DFT results

ScNbPt2Sn2 (space group Pmn21, orthorhombic) by DFT-r2SCAN -> max. polar LO freq. 263 cm^-1
NaBaFe2F9 (space group P21/c, monoclinic) by r²SCAN+U and HSE06 -> max. polar LO freq. 602 cm^-1
hexagonal antiperovskite Ba3SbN (space group P63/mmc, hexagonal) by r²SCAN and r²SCAN+rVV10 -> max. polar LO freq. 394 cm^-1
Sr2ScO3Cl (space group P4/nmm) by DFT-r2SCAN -> max. polar LO freq. 716 cm^-1
FeInF6 (space group R-3, rhombohedral) by r²SCAN+U and HSE06 -> max. polar LO freq. 638 cm^-1
Sr2YFe3O8 (space group P4/mmm, tetragonal) by r²SCAN+U and HSE06 -> max. polar LO freq. 733 cm^-1
RbGaH2 (space group Pnma, orthorhombic) by DFT-r2SCAN -> max. polar LO freq. 1598 cm^-1
CaFe2O4-type SrIn2O4 by DFT-r2SCAN -> max. polar LO freq. 607 cm^-1
Zn4TeSe2S (space group I-42m) by DFT-r2SCAN -> max. polar LO freq. 312 cm^-1
AlGeTe (space group R-3m, rhombohedral) by r²SCAN and r²SCAN+rVV10 -> max. polar LO freq. 405 cm^-1
Cu2HgSiS4 (space group Pmn21) by DFT-r2SCAN -> max. polar LO freq. 531 cm^-1
Cu4HfTe4 (space group I-42m, tetragonal) by r²SCAN and r²SCAN+rVV10 -> max. polar LO freq. 221 cm^-1
Sr2LaTaN4 (space group Pmn21, orthorhombic) by DFT-r2SCAN -> max. polar LO freq. 797 cm^-1
C16H12MnN2O4 (space group P-1) by r²SCAN+rVV10 and HSE06 -> max. polar LO freq. 3201 cm^-1
Mg2TeSe (space group P3m1, trigonal) by r²SCAN and r²SCAN+rVV10 -> max. polar LO freq. 327 cm^-1
Zn2Co3O8 (space group P63mc, hexagonal) by r²SCAN+U and HSE06 -> max. polar LO freq. 744 cm^-1
Cr(N2H5)2(SO4)2 (space group P-1, triclinic) by r²SCAN+rVV10 and HSE06 -> max. polar LO freq. 3437 cm^-1
alpha-P3N5 (space group C2/c, monoclinic) by DFT-r2SCAN -> max. polar LO freq. 1537 cm^-1
In2Te3 (space group I41md, tetragonal) by r²SCAN and r²SCAN+rVV10 -> max. polar LO freq. 209 cm^-1
BaAu2S2 (space group I41/amd, tetragonal) by r²SCAN and r²SCAN+rVV10 -> max. polar LO freq. 362 cm^-1
CdI2-type TiCl2 (space group P-3m1) by r²SCAN+U+rVV10 and HSE06 -> max. polar LO freq. 322 cm^-1
Sr3Co(CN)3 (space group P63/m, hexagonal) by DFT-r2SCAN -> max. polar LO freq. 1764 cm^-1
CdO (space group P63/mmc) by DFT-r2SCAN -> max. polar LO freq. 463 cm^-1; vs expt.: CdO (Fm-3m): zone-centre LO phonon 65.5 meV
MgCdS2 (space group R3m) by DFT-r2SCAN -> max. polar LO freq. 395 cm^-1
Co5RhO8 (space group R-3m, rhombohedral) by r²SCAN+U and HSE06 -> max. polar LO freq. 709 cm^-1
Sc2Se3 (space group P-31c, trigonal) by DFT-r2SCAN -> max. polar LO freq. 314 cm^-1
defect stannite ZnIn2Se4 by r²SCAN and r²SCAN+rVV10 -> max. polar LO freq. 241 cm^-1
orthorhombic LaTaO4 by DFT-r2SCAN -> max. polar LO freq. 851 cm^-1
Zn2Ga2O5 (space group R3m, rhombohedral) by DFT-r2SCAN -> max. polar LO freq. 736 cm^-1
HgZn2Te3 (space group Cc, monoclinic) by r²SCAN and r²SCAN+rVV10 -> max. polar LO freq. 199 cm^-1
ZrS2 (space group P63mc) by r²SCAN and r²SCAN+rVV10 -> max. polar LO freq. 349 cm^-1
Ba6Mn5O15 (space group R32, rhombohedral) by r²SCAN+U and HSE06 -> max. polar LO freq. 692 cm^-1